Calculated properties

Crystal; Case; Functional; ΔEf(H⁺) for EF at the donor level of hydrogen [eV]
rock-salt MgO; interstitial H atom; derived from HSE06, and from the study of a defect (r2SCAN, against HSE06's band edges); 4.23